First-principles data

Compound; Space group; Case; Method; Remark; Overall ΔE per removed atom [eV]
fluorinated α-Al2O3(0001) with 10.2 F/nm²; -; reaction Al* + 3 F* + 3 Sn(acac)2(g) → Al vacancy + Al(acac)3(g) + 3 SnF(acac)(g) at a top Al atom (originally bonded to 3 F and 3 O), reconstructed surface, 1.37 nm² cell; rev-vdW-DF2//r²SCAN+rVV10; "r2SCAN+rVV10 missed its lab check on which materials etch; the starting site has a lower form; the surface has many rebuilt forms, and lower ones may exist"; 2.34
fluorine-terminated m-ZrO2(-111) with a F surface density of 18.0 nm⁻²; -; reaction Zr* + 4 F* + 2 SiH4(g) → Zr vacancy + ZrH2F2(g) + 2 SiH3F(g) at a top Zr atom (originally bonded to already come out onto the surface, 6.4 Å from its site, and has 6 F), reconstructed surface, 1.33 nm² cell; rev-vdW-DF2//r²SCAN+rVV10; "r2SCAN+rVV10 missed its lab check on which materials etch; the surface has many rebuilt forms, and lower ones may exist; the surface is metastable, as it has a lower form"; 4.36
bulk SnF4 crystal; I4/mmm; etch reaction SnF4(s) + 3 Hhfac(g) → SnF(hfac)3(g) + 3 HF(g); rev-vdW-DF2//r²SCAN+rVV10; only r2SCAN+rVV10 has a lab check's verdict; 1.27
bulk NiCl2 crystal; R-3m; etch reaction NiCl2(s) + 2 HCOOH(g) → Ni(HCOO)2(g) + 2 HCl(g); rev-vdW-DF2//r²SCAN+rVV10; "only r2SCAN+rVV10 has a lab check's verdict; another spin state is close in energy"; 2.71